Compound  System  Theory  Remark  Result
wurtzite-phase GaN(0001) capacitor with RuO2-terminated SrRuO3(001) top and bottom electrodes shorted together  8 cation planes thick, cubic perovskite SrRuO3 strained to fit the film, single domain  LDA on r²SCAN+rVV10 geometries  the same calculation in HSE06 missed its lab check; an electrode reconstructed; an interface reacted; a band edge may be pinned at the Fermi level; in GaN, electron barriers came out too high and hole barriers too low  n-type Schottky barrier with polarisation pointing away from the interface 1.32 eV; Φ_n (P pointing toward the interface) 0.22 eV; hole SBH at the interface on the tail side of the polarization vector 0.67 eV; hole barrier Φ_h at the interface with positive bound polarization charge 1.76 eV
TiN/o-Hf0.5Zr0.5O2/TiN stack in short circuit ((001)-oriented Pca2_1 film, Ti-terminated (111) electrodes)  8 cation planes thick, ordered alloy, rock-salt TiN strained to fit the film, abrupt single-domain model, polarization counted from cubic fluorite, with 1/2 O removed and 1/2 F added for each outermost cation at its top interface, polarized away from the top interface  LDA on r²SCAN+rVV10 geometries  the same calculation in HSE06 missed its lab check; the film became distorted at an interface  n-type Schottky barrier with polarisation pointing away from the interface 0.75 eV; Φ_n (P pointing toward the interface) 0.32 eV; hole SBH at the interface on the tail side of the polarization vector 3.21 eV; hole barrier Φ_h at the interface with positive bound polarization charge 3.64 eV
zero-bias MIM junction of FE HfO2(001) (Pca2_1) with Mo(110) on both sides  8 cation planes thick, bcc Mo strained to fit the film, abrupt single-domain model, polarization counted from cubic fluorite, with 1/2 N added for each outermost cation at its top interface, polarized toward the top interface  HSE06 band edges on the r²SCAN+rVV10 line-up  this method missed its lab check  n-type Schottky barrier with polarisation pointing away from the interface 2.31 eV; Φ_n (P pointing toward the interface) 2.26 eV; hole SBH at the interface on the tail side of the polarization vector 3.81 eV; hole barrier Φ_h at the interface with positive bound polarization charge 3.86 eV
a shorted capacitor of wurtzite Al0.67Sc0.33N (0001) on Pt(111) and under Ti(0001)  8 cation planes thick, ordered alloy with zigzag chains of the rarer cation, fcc Pt and hcp Ti strained to fit the film, single domain, polarized away from the top interface  spin-polarized r²SCAN+rVV10 on geometries relaxed without spin  the same calculation in HSE06 missed its lab check; an electrode reconstructed; an interface reacted  n-type Schottky barrier with polarisation pointing away from the interface 1.09 eV; Φ_n (P pointing toward the interface) 2.28 eV; hole SBH at the interface on the tail side of the polarization vector 2.40 eV; hole barrier Φ_h at the interface with positive bound polarization charge 1.21 eV
metal-ferroelectric-metal stack of (111)-oriented Pca2_1 Hf0.5Zr0.5O2 and Pt(111) electrodes at zero bias  6 cation planes thick, ordered alloy, fcc Pt strained to fit the film, abrupt single-domain model, polarization counted from cubic fluorite, with La in place of all the outermost cations and 1/2 O removed for each outermost cation at its top interface, polarized toward the top interface  HSE06 band edges on the r²SCAN+rVV10 line-up  this method missed its lab check; an electrode reconstructed  n-type Schottky barrier with polarisation pointing away from the interface 2.85 eV; Φ_n (P pointing toward the interface) 3.39 eV; hole SBH at the interface on the tail side of the polarization vector 2.85 eV; hole barrier Φ_h at the interface with positive bound polarization charge 2.32 eV
wurtzite Al0.67Sc0.33N(0001) film sandwiched between Ti-terminated TiN(111) electrodes under short-circuit conditions  8 cation planes thick, ordered alloy with zigzag chains of the rarer cation, rock-salt TiN strained to fit the film, single domain, with Y in place of all the outermost cations at its top interface, polarized away from the top interface  HSE06 band edges on the r²SCAN+rVV10 line-up  this method missed its lab check; the electrode is strained by up to 5.6%; carriers spilled into the film in r2SCAN+rVV10, so barriers and fields reflect a pinned band edge, not the interface  n-type Schottky barrier with polarisation pointing away from the interface -0.41 eV; Φ_n (P pointing toward the interface) 2.24 eV; hole SBH at the interface on the tail side of the polarization vector 4.85 eV; hole barrier Φ_h at the interface with positive bound polarization charge 2.19 eV
wurtzite Al0.86B0.14N(0001) film sandwiched between Nb-terminated NbN(111) electrodes under short-circuit conditions  8 cation planes thick, ordered alloy with zigzag chains of the rarer cation, rock-salt NbN strained to fit the film, single domain  PBEsol with a finer k-mesh on r²SCAN+rVV10 geometries  the same calculation in HSE06 missed its lab check; an electrode reconstructed; an interface reacted  n-type Schottky barrier with polarisation pointing away from the interface 1.67 eV; Φ_n (P pointing toward the interface) 2.07 eV; hole SBH at the interface on the tail side of the polarization vector 2.76 eV; hole barrier Φ_h at the interface with positive bound polarization charge 2.36 eV
Mo(110)/wz-Zn0.67Mg0.33O(0001)/Mo(110) heterostructure under short-circuit conditions  8 cation planes thick, ordered alloy with zigzag chains of the rarer cation, bcc Mo strained to fit the film, single domain  PBEsol with a finer k-mesh on r²SCAN+rVV10 geometries  the same calculation in HSE06 missed its lab check; the electrode is strained by up to 5.3%; an interface reacted; carriers spilled into the film in r2SCAN+rVV10, so barriers and fields reflect a pinned band edge, not the interface  n-type Schottky barrier with polarisation pointing away from the interface -0.73 eV; Φ_n (P pointing toward the interface) -0.20 eV; hole SBH at the interface on the tail side of the polarization vector 2.35 eV; hole barrier Φ_h at the interface with positive bound polarization charge 1.81 eV
zero-bias MIM junction of FE Hf0.5Zr0.5O2(001) (Pca2_1) with Mo(110) on both sides  8 cation planes thick, ordered alloy, bcc Mo strained to fit the film, abrupt single-domain model, polarization counted from cubic fluorite, with W in place of the metal of the electrode's first plane at its top interface, polarized toward the top interface  TASK on r²SCAN+rVV10 geometries  the same calculation in HSE06 missed its lab check  n-type Schottky barrier with polarisation pointing away from the interface 1.89 eV; Φ_n (P pointing toward the interface) 2.36 eV; hole SBH at the interface on the tail side of the polarization vector 3.46 eV; hole barrier Φ_h at the interface with positive bound polarization charge 2.99 eV
wurtzite-phase GaN(0001) capacitor with LaO-terminated LaNiO3(001) top and bottom electrodes shorted together  8 cation planes thick, cubic perovskite LaNiO3 strained to fit the film, single domain  RPBE on r²SCAN+rVV10 geometries  the same calculation in HSE06 missed its lab check; an electrode reconstructed; an interface reacted; in GaN, electron barriers came out too high and hole barriers too low  n-type Schottky barrier with polarisation pointing away from the interface 1.29 eV; Φ_n (P pointing toward the interface) 0.40 eV; hole SBH at the interface on the tail side of the polarization vector 0.74 eV; hole barrier Φ_h at the interface with positive bound polarization charge 1.63 eV
MFM capacitor at 0 V (ferroelectric: tetragonal P4mm PbZr0.5Ti0.5O3 (001), both electrodes: Ni (001))  17 cation planes thick, ending in (Zr,Ti)O2, ordered alloy, fcc Ni strained to fit the film, abrupt single-domain model  RPBE on r²SCAN+rVV10 geometries  the same calculation in HSE06 missed its lab check; carriers spilled into the film in r2SCAN+rVV10, so barriers and fields reflect a pinned band edge, not the interface  n-type Schottky barrier with polarisation pointing away from the interface 1.28 eV; Φ_n (P pointing toward the interface) -0.20 eV; hole SBH at the interface on the tail side of the polarization vector 1.24 eV; hole barrier Φ_h at the interface with positive bound polarization charge 2.72 eV
a shorted capacitor of tetragonal (P4mm) BaTiO3 (001) between Fe(001) electrodes  16 cation planes thick, ending in TiO2 below and BaO above, bcc Fe strained to fit the film, abrupt single-domain model, polarized away from the top interface  RPBE on r²SCAN+rVV10 geometries  the same calculation in HSE06 missed its lab check; carriers spilled into the film in r2SCAN+rVV10, so barriers and fields reflect a pinned band edge, not the interface  n-type Schottky barrier with polarisation pointing away from the interface -0.14 eV; Φ_n (P pointing toward the interface) -0.14 eV; hole SBH at the interface on the tail side of the polarization vector 2.05 eV; hole barrier Φ_h at the interface with positive bound polarization charge 2.05 eV
wurtzite Zn0.67Mg0.33O(0001) film sandwiched between Hf-terminated HfN(111) electrodes under short-circuit conditions  8 cation planes thick, ordered alloy with zigzag chains of the rarer cation, rock-salt HfN strained to fit the film, single domain  LDA on r²SCAN+rVV10 geometries  the same calculation in HSE06 missed its lab check; an interface reacted; carriers spilled into the film in r2SCAN+rVV10, so barriers and fields reflect a pinned band edge, not the interface  n-type Schottky barrier with polarisation pointing away from the interface -0.30 eV; Φ_n (P pointing toward the interface) -1.00 eV; hole SBH at the interface on the tail side of the polarization vector 1.97 eV; hole barrier Φ_h at the interface with positive bound polarization charge 2.67 eV
TiC/o-Hf0.5Zr0.5O2/TiC stack in short circuit ((001)-oriented Pca2_1 film, Ti-terminated (111) electrodes)  8 cation planes thick, ordered alloy, rock-salt TiC strained to fit the film, abrupt single-domain model, polarization counted from cubic fluorite  HSE06 band edges on the r²SCAN+rVV10 line-up  this method missed its lab check; the film became distorted at an interface  Φ_n (P pointing toward the interface) 0.77 eV
a shorted capacitor of polar (Pca21) Hf0.5Zr0.5O2 (111) between Ru(0001) electrodes  6 cation planes thick, ordered alloy, hcp Ru strained to fit the film, abrupt single-domain model, polarization counted from cubic fluorite, with Nb in place of the metal of the electrode's first plane at its top interface, polarized toward the top interface  HSE06 band edges on the r²SCAN+rVV10 line-up  this method missed its lab check; the film became distorted at an interface  n-type Schottky barrier with polarisation pointing away from the interface 2.18 eV; Φ_n (P pointing toward the interface) 1.63 eV; hole SBH at the interface on the tail side of the polarization vector 3.57 eV; hole barrier Φ_h at the interface with positive bound polarization charge 4.12 eV
metal-ferroelectric-metal stack of (001)-oriented Pca2_1 Hf0.5Zr0.5O2 and Ni(001) electrodes at zero bias  10 cation planes thick, ordered alloy, fcc Ni strained to fit the film, abrupt single-domain model, polarization counted from cubic fluorite  HSE06 band edges on the r²SCAN+rVV10 line-up  this method missed its lab check  n-type Schottky barrier with polarisation pointing away from the interface 2.36 eV; Φ_n (P pointing toward the interface) 2.83 eV; hole SBH at the interface on the tail side of the polarization vector 3.40 eV; hole barrier Φ_h at the interface with positive bound polarization charge 2.92 eV
a shorted capacitor of polar (Pca21) Hf0.5Zr0.5O2 (001) on Ti-ended TiN(111) and under Au(111)  8 cation planes thick, ordered alloy, rock-salt TiN and fcc Au strained to fit the film, abrupt single-domain model, polarization counted from cubic fluorite, polarized toward the top interface  r²SCAN+rVV10  the same calculation in HSE06 missed its lab check; an electrode reconstructed  n-type Schottky barrier with polarisation pointing away from the interface 1.29 eV; Φ_n (P pointing toward the interface) 3.46 eV; hole SBH at the interface on the tail side of the polarization vector 3.42 eV; hole barrier Φ_h at the interface with positive bound polarization charge 1.24 eV
tetragonal-phase (P4mm) PbTiO3 (001) capacitor with a SrO-ended SrRuO3(001) lower electrode and a Pt(001) upper electrode, shorted  17 cation planes thick, ending in TiO2, cubic perovskite SrRuO3 and fcc Pt strained to fit the film, abrupt single-domain model, polarized away from the top interface  PBEsol with a finer k-mesh on r²SCAN+rVV10 geometries  the same calculation in HSE06 missed its lab check; carriers spilled into the film in r2SCAN+rVV10, so barriers and fields reflect a pinned band edge, not the interface  n-type Schottky barrier with polarisation pointing away from the interface 0.56 eV; Φ_n (P pointing toward the interface) -0.28 eV; hole SBH at the interface on the tail side of the polarization vector 1.08 eV; hole barrier Φ_h at the interface with positive bound polarization charge 1.92 eV
a shorted capacitor of wurtzite Al0.67Sc0.33N (0001) on W(110) and under Al(111)  8 cation planes thick, ordered alloy with zigzag chains of the rarer cation, bcc W and fcc Al strained to fit the film, abrupt single-domain model, polarized away from the top interface  RPBE on r²SCAN+rVV10 geometries  the same calculation in HSE06 missed its lab check; an electrode reconstructed  n-type Schottky barrier with polarisation pointing away from the interface 0.88 eV; Φ_n (P pointing toward the interface) 1.33 eV; hole SBH at the interface on the tail side of the polarization vector 2.19 eV; hole barrier Φ_h at the interface with positive bound polarization charge 1.74 eV
(0001)-oriented wurtzite ZnO between short-circuited (110)-oriented MoSi2 electrodes  8 cation planes thick, tetragonal MoSi2 strained to fit the film, abrupt single-domain model  PBEsol with a finer k-mesh on r²SCAN+rVV10 geometries  the same calculation in HSE06 missed its lab check; the electrode is strained by up to 5.6%; carriers spilled into the film in r2SCAN+rVV10, so barriers and fields reflect a pinned band edge, not the interface  n-type Schottky barrier with polarisation pointing away from the interface -0.75 eV; Φ_n (P pointing toward the interface) -0.08 eV; hole SBH at the interface on the tail side of the polarization vector 1.46 eV; hole barrier Φ_h at the interface with positive bound polarization charge 0.78 eV
Rh(111)/wz-Al0.86B0.14N(0001)/Rh(111) heterostructure under short-circuit conditions  8 cation planes thick, ordered alloy with zigzag chains of the rarer cation, fcc Rh strained to fit the film, abrupt single-domain model  RPBE on r²SCAN+rVV10 geometries  the same calculation in HSE06 missed its lab check  n-type Schottky barrier with polarisation pointing away from the interface 3.27 eV; Φ_n (P pointing toward the interface) 2.45 eV; hole SBH at the interface on the tail side of the polarization vector 1.21 eV; hole barrier Φ_h at the interface with positive bound polarization charge 2.03 eV
a shorted capacitor of polar (Pca21) Hf0.5Zr0.5O2 (111) between Ir(111) electrodes  6 cation planes thick, ordered alloy, fcc Ir strained to fit the film, abrupt single-domain model, polarization counted from cubic fluorite, with 1 O removed for each outermost cation at its top interface, polarized toward the top interface  PBEsol with a finer k-mesh on r²SCAN+rVV10 geometries  the same calculation in HSE06 missed its lab check  n-type Schottky barrier with polarisation pointing away from the interface 1.70 eV; Φ_n (P pointing toward the interface) 1.15 eV; hole SBH at the interface on the tail side of the polarization vector 2.28 eV; hole barrier Φ_h at the interface with positive bound polarization charge 2.83 eV
TiN/o-ZrO2/TiN stack in short circuit ((001)-oriented Pca2_1 film, Ti-terminated (111) electrodes)  8 cation planes thick, rock-salt TiN strained to fit the film, abrupt single-domain model, polarization counted from cubic fluorite, with 1/2 F added for each outermost cation at its top interface, polarized toward the top interface  TASK on r²SCAN+rVV10 geometries  the same calculation in HSE06 missed its lab check  n-type Schottky barrier with polarisation pointing away from the interface 1.05 eV; Φ_n (P pointing toward the interface) 1.04 eV; hole SBH at the interface on the tail side of the polarization vector 4.10 eV; hole barrier Φ_h at the interface with positive bound polarization charge 4.11 eV
wurtzite Al0.86B0.14N(0001) film sandwiched between Si-terminated NiSi2(111) electrodes under short-circuit conditions  8 cation planes thick, ordered alloy with zigzag chains of the rarer cation, fluorite-type NiSi2 strained to fit the film, abrupt single-domain model  PBEsol with a finer k-mesh on r²SCAN+rVV10 geometries  the same calculation in HSE06 missed its lab check; the electrode is strained by up to 5.8%; an electrode reconstructed  n-type Schottky barrier with polarisation pointing away from the interface 1.77 eV; Φ_n (P pointing toward the interface) 2.38 eV; hole SBH at the interface on the tail side of the polarization vector 2.73 eV; hole barrier Φ_h at the interface with positive bound polarization charge 2.12 eV
shorted capacitor of tetragonal (P4mm) BaTiO3 (001) between Ru(0001) electrodes  11 cation planes thick, ending in BaO, hcp Ru strained to fit the film, single domain  RPBE on r²SCAN+rVV10 geometries  the same calculation in HSE06 missed its lab check; an interface reacted  n-type Schottky barrier with polarisation pointing away from the interface 0.50 eV; Φ_n (P pointing toward the interface) 0.60 eV; hole SBH at the interface on the tail side of the polarization vector 1.41 eV; hole barrier Φ_h at the interface with positive bound polarization charge 1.31 eV
ZrB2/o-HfO2/ZrB2 stack in short circuit ((001)-oriented Pca2_1 film, Zr-terminated (0001) electrodes)  8 cation planes thick, AlB2-type ZrB2 strained to fit the film, abrupt single-domain model, polarization counted from cubic fluorite  TASK on r²SCAN+rVV10 geometries  the same calculation in HSE06 missed its lab check  n-type Schottky barrier with polarisation pointing away from the interface 1.51 eV; Φ_n (P pointing toward the interface) 0.84 eV; hole SBH at the interface on the tail side of the polarization vector 4.29 eV; hole barrier Φ_h at the interface with positive bound polarization charge 4.97 eV
MFM capacitor at 0 V (ferroelectric: tetragonal P4mm BaTiO3 (001), both electrodes: Cr (001))  16 cation planes thick, ending in TiO2 below and BaO above, bcc Cr strained to fit the film, abrupt single-domain model, polarized away from the top interface  HSE06 band edges on the r²SCAN+rVV10 line-up  this method missed its lab check; carriers spilled into the film in r2SCAN+rVV10, so barriers and fields reflect a pinned band edge, not the interface; electrons in the film probably pin an interface's barrier  n-type Schottky barrier with polarisation pointing away from the interface -0.05 eV; Φ_n (P pointing toward the interface) 0.40 eV; hole SBH at the interface on the tail side of the polarization vector 3.39 eV; hole barrier Φ_h at the interface with positive bound polarization charge 2.94 eV
zero-bias MIM junction of FE Hf0.5Zr0.5O2(001) (Pca2_1) with W(110) on both sides  8 cation planes thick, ordered alloy, bcc W strained to fit the film, abrupt single-domain model, polarization counted from cubic fluorite, with Zr in place of all the outermost cations at its top interface, polarized away from the top interface  PBEsol on r²SCAN+rVV10 geometries  the same calculation in HSE06 missed its lab check  n-type Schottky barrier with polarisation pointing away from the interface 1.35 eV; Φ_n (P pointing toward the interface) 1.76 eV; hole SBH at the interface on the tail side of the polarization vector 2.70 eV; hole barrier Φ_h at the interface with positive bound polarization charge 2.29 eV